Crystal  Theory  Remark  Singlet–triplet splitting E(S) − E(T) [kJ/mol]
gaseous MoCl2I2  PW6B95-D3(BJ)//ωB97X-D3(BJ)  the singlet is spin-contaminated, so the true gap may be twice this  31.1
gaseous Mo(OSi(NH2)3)(N(CH3)2)3  PBE0-D3(BJ)//ωB97X-D3(BJ)  -  14.2